DFT results

r2SCAN+rVV10 run on organosilicate glass (SiCOH) with 25% of its bridges as Si-CH2-Si (Si32C16O48H32 model), one He atom, bottleneck in one cell, ring of 8 Si + 2 C + 6 O, center 1.22 Å from the closest atom of the pristine glass, closest contact d(He–H) = 2.13 Å (remark: not checked against measurements; the glass is a bond-switching model) finished: overall permeation barrier along the optimal minimum-energy path (MEP) through the glass, referenced to the isolated gas species = 0.19 eV, activation energy for diffusion, from the most stable site to the top of the easiest path through the glass = 0.23 eV, ΔE_ZPE for the barrier to permeation = 0.03 eV
r2SCAN+rVV10 run on H-free amorphous silicon oxycarbide with 9 at.% C (Si42C10O64 model), one HF molecule, at the bottleneck of one simulation cell, within a ring of 7 Si and 7 O, centered 2.3 Å from the nearest atom of the unperturbed glass, shortest contact H···O 1.57 Å (remark: not checked against measurements; the glass is a bond-switching model; for the intact gas, which may also react with the glass) finished: overall permeation barrier along the optimal minimum-energy path (MEP) through the glass, referenced to the isolated gas species = -0.07 eV, activation energy for diffusion, from the most stable site to the top of the easiest path through the glass = 0.46 eV, ΔE_ZPE for the barrier to permeation = 0.08 eV
rev-vdW-DF2 on r2SCAN+rVV10 geometries run on amorphous SiO2 of low density, one Kr atom, at one cell's bottleneck, in a ring of 9 Si and 9 O atoms, centred 2.76 Å from the nearest atom of the undisturbed glass, closest contact Kr to O 2.98 Å (remark: not checked against measurements; the glass is a bond-switching model) finished: overall permeation barrier along the optimal minimum-energy path (MEP) through the glass, referenced to the isolated gas species = 0.10 eV, activation energy for diffusion, from the most stable site to the top of the easiest path through the glass = 0.37 eV
r2SCAN+rVV10 run on amorphous AlN, one H2 molecule, at one cell's bottleneck, in a ring of 3 Al and 3 N atoms, centred 1.63 Å from the nearest atom of the undisturbed glass, closest contact H to N 1.67 Å (remark: not checked against measurements; a learned potential made the glass; for the intact gas, which may also react with the glass) finished: overall permeation barrier along the optimal minimum-energy path (MEP) through the glass, referenced to the isolated gas species = 4.90 eV, activation energy for diffusion, from the most stable site to the top of the easiest path through the glass = 4.32 eV, ΔE_ZPE for the barrier to permeation = 0.28 eV
r2SCAN+rVV10 run on Si2N2O (amorphous), one Ar atom, diffusion bottleneck of a single cell, ring with 5 Si, 4 N and 1 O, center 2.05 Å from the nearest atom of the guest-free host, shortest contact d(Ar–Si) = 2.43 Å (remark: not checked against measurements; a learned potential made the glass) finished: overall permeation barrier along the optimal minimum-energy path (MEP) through the glass, referenced to the isolated gas species = 4.83 eV, activation energy for diffusion, from the most stable site to the top of the easiest path through the glass = 4.34 eV, ΔE_ZPE for the barrier to permeation = 0.04 eV
r2SCAN on r2SCAN+rVV10 geometries run on hydrogenated amorphous carbon with 36 atomic percent hydrogen (simulated as C96H54), one triplet O2 molecule, at the diffusion bottleneck of one model cell, within a ring of 26 carbon atoms, centred 1.43 Å from the nearest atom of the undistorted glass, with a closest contact of 1.70 Å between O and H (remark: not checked against measurements; the glass is a bond-switching model; the search can miss sites where the gas takes an electron or reacts) finished: overall permeation barrier along the optimal minimum-energy path (MEP) through the glass, referenced to the isolated gas species = 1.92 eV
r2SCAN+rVV10 run on borophosphosilicate glass with three B and two P to 14 Si (modelled as Si28B6P4O75), one HF molecule, at one cell's bottleneck, in a ring of 6 Si, 1 B and 7 O atoms, centred 1.99 Å from the nearest atom of the undisturbed glass, closest contact H to O 1.60 Å (remark: not checked against measurements; the glass is a bond-switching model; for the intact gas, which may also react with the glass) finished: overall permeation barrier along the optimal minimum-energy path (MEP) through the glass, referenced to the isolated gas species = 0.23 eV, activation energy for diffusion, from the most stable site to the top of the easiest path through the glass = 0.79 eV, ΔE_ZPE for the barrier to permeation = 0.08 eV
PBE0-D3(BJ) on r2SCAN+rVV10 geometries run on amorphous SiO2 (OH/Si = 1/6, modeled as Si36O75H6), one He atom, passing through the bottleneck of one cell (ring of 7 Si and 7 O), centred 1.98 Å from the nearest atom of the undeformed glass, tightest contact He to H at 2.07 Å (remark: not checked against measurements; the glass is a bond-switching model) finished: overall permeation barrier along the optimal minimum-energy path (MEP) through the glass, referenced to the isolated gas species = 0.31 eV, activation energy for diffusion, from the most stable site to the top of the easiest path through the glass = 0.36 eV
r2SCAN+rVV10 run on Si44N62H26 supercell representing amorphous SiN:H with 20 at% H, one CH4 molecule, in the ring of 6 Si and 6 N atoms forming one cell's bottleneck, centred 1.58 Å from the nearest atom of the undisturbed network, closest approach 1.75 Å (H to H) (remark: not checked against measurements; the glass is a bond-switching model) finished: overall permeation barrier along the optimal minimum-energy path (MEP) through the glass, referenced to the isolated gas species = 4.27 eV, activation energy for diffusion, from the most stable site to the top of the easiest path through the glass = 3.79 eV, ΔE_ZPE for the barrier to permeation = 0.18 eV
PBE0-D3(BJ) on r2SCAN+rVV10 geometries run on Si4O5N2 (amorphous), one NH3 molecule, diffusion bottleneck of a single cell, in an Si8N4O4 ring, centered 1.95 Å from the closest atom of the guest-free glass, closest contact d(H–O) = 2.32 Å (remark: not checked against measurements; a learned potential made the glass) finished: overall permeation barrier along the optimal minimum-energy path (MEP) through the glass, referenced to the isolated gas species = 0.61 eV, activation energy for diffusion, from the most stable site to the top of the easiest path through the glass = 2.61 eV
r2SCAN on r2SCAN+rVV10 geometries run on Al2O3 (amorphous), one He atom, at the bottleneck of one simulation cell, within a ring of 6 Al and 6 O, centered 1.7 Å from the nearest atom of the unperturbed glass, shortest contact He···O 2.06 Å (remark: not checked against measurements; a learned potential made the glass) finished: overall permeation barrier along the optimal minimum-energy path (MEP) through the glass, referenced to the isolated gas species = 1.44 eV, activation energy for diffusion, from the most stable site to the top of the easiest path through the glass = 1.16 eV
PBE0-D3(BJ) on r2SCAN+rVV10 geometries run on non-crystalline SiCN hydrogenated to 39 at.% H (cell formula Si36N22C28H54), one Xe atom, bottleneck in one cell, ring of 12 Si + 5 C + 7 N, center 1.47 Å from the closest atom of the pristine glass, closest contact d(Xe–H) = 2.54 Å (remark: not checked against measurements; the glass is a bond-switching model) finished: overall permeation barrier along the optimal minimum-energy path (MEP) through the glass, referenced to the isolated gas species = 2.86 eV, activation energy for diffusion, from the most stable site to the top of the easiest path through the glass = 3.32 eV